Simulation summary

When Hf2VN4 [No. 2] is calculated with r²SCAN, the mass density is 8.82 g cm⁻³, the energy relative to the most stable decomposition products is 107 meV per atom, the cohesive energy Ec is 6.75 eV atom⁻¹ and the electronic DOS g(EF) is 0.19 per eV per atom.
We ran r²SCAN on ScNbTcIn [No. 119] and found that its largest atomic magnetic moment is 1.20 μB, its volume magnetization μ0M is 0.09 T and its magnitude of the spin polarization at the Fermi level is 45 %.
Measurements on CdSe (α (hexagonal), P63mc) find a formation enthalpy of -136 kJ/mol (298 K). We ran r²SCAN+rVV10 on CdSe [I432] and found that its formation energy per atom is -0.48 eV atom⁻¹.
When the (0001) surface of HgSb2S [R3m] is calculated with r²SCAN+rVV10 (remark: may be polar), the E_surf is 0.24 J m-2.
We ran r²SCAN on CuSc3O6 [No. 12] and found that its mass density is 4.30 g cm⁻³, its energy relative to the most stable decomposition products is 33 meV per atom and its cohesive energy Ec is 6.32 eV atom⁻¹.
We ran PBEsol+DMFT at 600 K with a fixed double counting on ThCoSn [P-62m] (double counting: fixed, bands: pbesol, kelvin: 600) and found that its percentage of magnetic-ion-derived states at the poorer edge of the DMFT gap Eg, reported as 0 if Eg is zero or set by a wide band is 0.00 %.
When the (010) surface of LiGaS2 [Pca21] is calculated with r²SCAN, the E_surf is 0.53 J m-2.
When YAlB2O6 [No. 15] is calculated with r²SCAN, the net spin moment is 0.00 μB/atom.
We ran r²SCAN on the (110) surface of Pd2PtCuHg2 [P4mm] and found that its E_surf is 1.12 J m-2.
When FeBi [No. 2] is calculated with r²SCAN+rVV10, the formation energy per atom is 0.07 eV atom⁻¹.
We ran r²SCAN+rVV10 on BaSe2S [P-421m] and found that its volume is 27.4 A^3/atom.
We ran r²SCAN on Y2Rh5AlB2 [P4/mbm] and found that its volume is 14.1 A^3/atom.